Simulation summary

At the r2SCAN with spin–orbit coupling level, LaFe6Si6 (space group P6/mmm) shows a magnetic anisotropy constant K of -0.29 MJ/m³ and a MAE of -0.054 meV per magnetic atom.